NaHf3N4 (space group R-3m) / PBEsol / square-wire resistivity ρ (w = 8 nm, T = 300 K) 92.7 μΩ cm
ordered Mg0.5Hg0.5Pd (space group P4/mmm) / PBEsol / square-wire resistivity ρ (w = 8 nm, T = 300 K) 15.2 μΩ cm
KCu8Se2 (space group Cmmm) / PBEsol / square-wire resistivity ρ (w = 8 nm, T = 300 K) 25.4 μΩ cm
RbCu2Si (space group R-3m) / PBEsol / square-wire resistivity ρ (w = 8 nm, T = 300 K) 20.5 μΩ cm
PtAg (space group P63/mmc) / PBEsol / square-wire resistivity ρ (w = 8 nm, T = 300 K) 9.8 μΩ cm
Pd3Be2 (space group I4/mmm) / PBEsol / square-wire resistivity ρ (w = 8 nm, T = 300 K) 14.5 μΩ cm
ScSbTe (space group P4/nmm) / PBEsol / square-wire resistivity ρ (w = 8 nm, T = 300 K) 46.7 μΩ cm
MgAl2 (space group I4/mmm) / PBEsol / square-wire resistivity ρ (w = 8 nm, T = 300 K) 9.7 μΩ cm
YNi2Si2 (space group I4/mmm) / PBEsol / square-wire resistivity ρ (w = 8 nm, T = 300 K) 18.9 μΩ cm
Sr2Pt (space group R-3m) / PBEsol / square-wire resistivity ρ (w = 8 nm, T = 300 K) 54.4 μΩ cm
CaPdCd2 (space group Cmcm) / PBEsol / square-wire resistivity ρ (w = 8 nm, T = 300 K) 18.7 μΩ cm
KPd3Bi4 (space group P-3m1) / PBEsol / square-wire resistivity ρ (w = 8 nm, T = 300 K) 37.7 μΩ cm
BaGa4 (space group I4/mmm) / PBEsol / square-wire resistivity ρ (w = 8 nm, T = 300 K) 37.2 μΩ cm
CaZn (space group Cmcm) / PBEsol / square-wire resistivity ρ (w = 8 nm, T = 300 K) 18.0 μΩ cm
ThRuSb (space group P-62m) / PBEsol / square-wire resistivity ρ (w = 8 nm, T = 300 K) 122.3 μΩ cm
MgRu2P2 (space group I4/mmm) / PBEsol / square-wire resistivity ρ (w = 8 nm, T = 300 K) 47.0 μΩ cm
TiAl3-type NbGa3 / PBEsol / square-wire resistivity ρ (w = 8 nm, T = 300 K) 52.7 μΩ cm
Ca4Cd3H (space group I-4m2) / PBEsol / square-wire resistivity ρ (w = 8 nm, T = 300 K) 24.5 μΩ cm
NaRhH3 (space group Pm-3m) / PBEsol / square-wire resistivity ρ (w = 8 nm, T = 300 K) 4.4 μΩ cm
SrRh2Ge2 (space group I4/mmm) / PBEsol / square-wire resistivity ρ (w = 8 nm, T = 300 K) 23.3 μΩ cm
Sc5N4S (space group R-3m) / PBEsol / square-wire resistivity ρ (w = 8 nm, T = 300 K) 39.2 μΩ cm
ThRhAl (space group P-62m) / PBEsol / square-wire resistivity ρ (w = 8 nm, T = 300 K) 35.8 μΩ cm
Pt2Si (space group I4/mmm) / PBEsol / square-wire resistivity ρ (w = 8 nm, T = 300 K) 11.2 μΩ cm
ZrIn3 (space group I4/mmm) / PBEsol / square-wire resistivity ρ (w = 8 nm, T = 300 K) 33.8 μΩ cm
Na4AlGe (space group P4/nmm) / PBEsol / square-wire resistivity ρ (w = 8 nm, T = 300 K) 31.3 μΩ cm
Li6SiAs (space group P4/mmm) / PBEsol / square-wire resistivity ρ (w = 8 nm, T = 300 K) 28.6 μΩ cm
Ti4InC2S (space group P-6m2) / PBEsol / square-wire resistivity ρ (w = 8 nm, T = 300 K) 28.2 μΩ cm
PdH (palladium hydride) (space group Fm-3m) / PBEsol / square-wire resistivity ρ (w = 8 nm, T = 300 K) 56.3 μΩ cm
Mg2Rh (space group I4/mmm) / PBEsol / square-wire resistivity ρ (w = 8 nm, T = 300 K) 18.2 μΩ cm
LiMg4In (space group Amm2) / PBEsol / square-wire resistivity ρ (w = 8 nm, T = 300 K) 16.5 μΩ cm
β′-AgZn (space group Pm-3m) / PBEsol / square-wire resistivity ρ (w = 8 nm, T = 300 K) 14.0 μΩ cm
Li3PtSi (space group R3m) / PBEsol / square-wire resistivity ρ (w = 8 nm, T = 300 K) 19.2 μΩ cm